DFT results

| crystal | symmetry | case | functional | remark | result |
|---|---|---|---|---|---|
| Sc2SiTe | R-3m | -1% (10-10) biaxial strain | PET-OMat-S (machine-learned potential) | - | volume per atom 22.9 A^3/atom |
| YSbO4 | I41/a | - | r2SCAN+D3(BJ) | - | ΔEf -2.63 eV per atom |
| SrBiAs | Cmcm | - | PET-OMat-S (machine-learned potential) | without LO-TO splitting | highest phonon wavenumber at q = 0 (without LO–TO splitting) 168 1/cm |
| Cd6MgTe7 | R3m | - | SCAN | doubtful: it includes the strain energy of another functional's geometry | ΔEf -0.55 eV per atom |